Calculated properties

At the DFT (r2SCAN) level, substitutional aluminum paired with substitutional nitrogen (Al(Ge)–N(Ge)) in diamond-cubic germanium (at the measured lattice, charge -2, Cs symmetry, local vibrational mode: the 3rd highest of 5) (remark: the cell may be too small) shows a displacement angle θ relative to ⟨100⟩ (defect Al) of 11 °.